Computed values

[RPBE//rev-vdW-DF2] atomic H adsorbed on Ru(0001) precovered with 9.8 F per nm², 1.02 nm² cell (remark: the same calculation in rev-vdW-DF2 missed its lab check on clean surfaces): formation energy w.r.t. H2 gas = -0.24 eV, E_ads − E_ads(clean surface), positive if weaker = 0.23 eV
[DFT (PBEsol)] theta-copper dialuminide, Re_Al defect (remark: not checked against measurements): ΔEf at a hydrostatic volume change ΔV/V0 = -1.5% = -56 meV, ΔEf at a hydrostatic volume change ΔV/V0 = +1.5% = 56 meV, E_f(ε) − E_f(0) for biaxial strain ε = -2% in the (001) plane = 9 meV, E_f(ε) − E_f(0) for biaxial strain ε = +2% in the (001) plane = -67 meV, ΔE^f (σ ∥ [100], ε = -1%) = -2 meV, ΔE^f (σ ∥ [100], ε = +1%) = -11 meV
[r2SCAN molecular dynamics] Si(111), with one H on each top Si atom, then modified (H replaced by Cl: 2.6 per nm²), recoil ejection of Cl from the surface, kick along the outward normal to the Cl atom, which has 1 Cl-Si bond to the surface and is outermost, 1.15 nm² cell at 0 K, one trajectory after a recoil of 4.929 eV: sphere-integrated magnetic moment on the Cl after 10.27 fs = 0.00 μB, sphere-integrated magnetic moment on the Cl after 22.81 fs = 0.00 μB, sphere-integrated magnetic moment on the Cl after 38.21 fs = 0.00 μB, sphere-integrated magnetic moment on the Cl after 55.81 fs = 0.36 μB, sphere-integrated magnetic moment on the Cl after 80.01 fs = 0.44 μB
[rev-vdW-DF2] reaction CpH* → (Cp)* + H* on N-terminated ε-TaN(10-11) (remark: this method missed its lab check): activation energy from the adsorbed reactant = 1.32 eV, TS energy vs. gas-phase reactant = -1.36 eV
[DFT (r2SCAN)] H_O (one H on an O site) in amorphous In-Ga-Zn oxide with In:Ga:Zn = 1:1:4, Fermi level at the conduction-band minimum, relative to ½O2 and ½H2 (remark: a learned potential made the glass; not checked against measurements): σ(E_f) over sites, q = +1 = 0.33 eV
[RPBE + transition-state theory with a kT/h prefactor] dangling bond of Ge3≡Ge• type near the Ge(001)/GeO2 interface, 0.9 Å into the Ge from interface 1, total charge 0, reaction: Ge-H + HF → Ge-F + H2 (remark: one path at one site in one model; not checked against measurements): log10 kf (kf in s⁻¹, ZPE-corrected) at 125 °C = -5.4, log10 kf (kf in s⁻¹, ZPE-corrected) at 400 °C = 2.3, zero-point-corrected log10 of the reverse reaction rate in s⁻¹ at 125 °C = -4.4, zero-point-corrected log10 of the reverse reaction rate in s⁻¹ at 400 °C = 2.9
[r2SCAN+rVV10 on rev-vdW-DF2 geometries] uncoated TiN(100) substrate, ordered monolayer of the phosphonic acid C4H11O3P (R-PO(OH)2 → RPO3H* + ½ H2, R = butyl), coverage 4.48 molecules nm⁻², 2 per surface cell (remark: this kind of calculation missed its lab check; such changes were mostly too negative): work function change upon coating = 0.53 eV
[rev-vdW-DF2] reaction Co(iPr-amd)2* → Co(CH3CH(CH3)NC(CH3)NC(CH3)CH3)(iPr-amd)* + H* on Co/Si-terminated CoSi(100), iPr-amd: N,N'-diisopropylacetamidinate (remark: this method puts whole depositions too far uphill; close to its periodic image, so may depend on the cell's size): ΔEr (each adsorbed species calculated separately) = 0.41 eV
[r2SCAN-D4//ωB97X-D3(BJ)] the gas-phase dissociative ionization e⁻ + BCl2(OtBu) → BCl2⁺ + OtBu + 2 e⁻ (remark: not checked against measurements): thermodynamic energy threshold E_thr at 0 K = 12.94 eV
[LAK on r2SCAN geometries] amorphous In2O3, O atom (bonded to 3 In; 2.47 Å from the defect) at an O vacancy (charge 0; the missing O was bonded to 4 In; nearest metals In at 1.6 Å, In at 1.8 Å, In at 2.2 Å, In at 2.5 Å and In at 3.6 Å) (remark: such values missed their lab check; a learned potential made the glass): ¹⁷O quadrupole coupling C_Q (eQV_zz/h) = 5.58 MHz
[PBE0-D3(BJ)//ωB97X-D3(BJ)] gaseous IrH2, name: iridium dihydride (remark: not checked against measurements; a ground state's spin is unsure): adiabatic EA = 0.82 eV, anion vertical detachment energy = 0.81 eV
[binary-encounter-Bethe (BEB) theory on Hartree-Fock orbitals with an ωB97M-V threshold] gaseous SiOCl, name: chlorooxosilicon: total electron-impact ionization cross section at the peak = 7.01 Å²
[DFT (r2SCAN)] Si replacing Ni at the (101) twin boundary in NiSi with the MnP structure, substituting on the most open Ni site, one antisite atom per 1.01 nm² (remark: not checked against measurements; the antisite atom relaxes over 1 Å off that site): ΔE_seg from a substitutional site in bulk NiSi (negative = attractive) = -1.86 eV
[RPBE//rev-vdW-DF2] AlBr2 on W(110) (remark: the same calculation in rev-vdW-DF2 missed its lab check; a bond is so stretched that an adsorbate may be little more than its pieces; some starts fell apart, so it may be short-lived): E_form (ref. Al(s), HBr(g), H2(g)) = -3.50 eV
[rev-vdW-DF2] the reaction CH3I* → CH3* + I* on Si-terminated NbSi2(10-12): C–I distance in the transition state, breaking bond = 2.72 Å, magnitude of the imaginary vibrational wavenumber at the saddle point, slab kept rigid = 262 1/cm, net adsorbate charge at the transition state from Bader analysis = -0.32 e, change in forward activation energy on including zero-point energy = -0.07 eV
[CCSD(T)//ωB97X-D3(BJ)] the gas-phase ion-pair formation e⁻ + CH2FO → HCHO⁺ + F⁻ + e⁻, parent molecule: fluoromethoxy radical (remark: not checked against measurements): thermodynamic energy threshold E_thr at 0 K = 9.25 eV